Calculated properties

3-atom tin cluster supported on bare β-Si3N4(0001), best structure from the search, no reaction with the substrate
functional: rev-vdW-DF2
remark: the same calculation in r2SCAN+rVV10 missed its lab check; a cluster changed between flat and heaped in this method; the surface is metastable, as it has a lower form
binding energy per atom against isolated adatoms (positive if bound): 0.32 eV
energy to detach one atom as an isolated adatom: 0.67 eV

Ru_2 on Mo(110)-(2×1)-O (0.5 ML, threefold hollow sites), putative global minimum, including any reaction with the surface
functional: RPBE
remark: the same calculation in r2SCAN+rVV10 missed its lab check; may include a change of the surface itself; it reacts with the surface, and a lower structure may well be missing
binding energy per atom against isolated adatoms (positive if bound): 0.05 eV

cluster of 2 Ta atoms on adsorbate-free Si(100) in the p(2×2) buckled-dimer reconstruction, best structure from the search, no reaction with the substrate
functional: r²SCAN+rVV10
remark: this method missed its lab check; may include a change of the surface itself; the intact adatom is only metastable; rests on an intact structure that is metastable against reacting with the surface
binding energy per atom against isolated adatoms (positive if bound): -0.20 eV
energy to detach one atom as an isolated adatom: -0.40 eV

3-atom gold cluster on the bare (110) surface of rutile TiO2, best structure from the search, no reaction with the substrate
functional: r²SCAN+rVV10
remark: this method missed its lab check; depends on the slab's thickness
binding energy per atom against isolated adatoms (positive if bound): 1.26 eV
energy to detach one atom as an isolated adatom: 1.22 eV
energy per atom relative to the bulk metal: 1.51 eV
binding energy per atom against free atoms (positive if bound): 2.31 eV